rhombohedral ordered GeS0.2Se0.2Te0.6 (space group R3m) / HSE06 / calculated smallest direct gap 1.200 eV